First-principles data

formula; symmetry; functional; mean atomic volume [Å3/atom]
Ni6VO8; Fm-3m; r²SCAN+U; 9.7
monoclinic InMoTe3; Pm; r²SCAN+rVV10; 32.2
rhombohedral Ir4Si3; R-3m; r2SCAN; 13.9
hexagonal Y2CS; P6_3/mmc; HSE06; 19.0
trigonal TlSb2O6; P-31m; LDA; 13.6
tetragonal Tl2Ba2Pb2Mg3Ge4S16; I-42d; HSE06; 25.8
orthorhombic MgPo2; Pnnm; r2SCAN; 33.8
monoclinic Ca2(O2)F2; C2/m; r²SCAN+rVV10; 12.7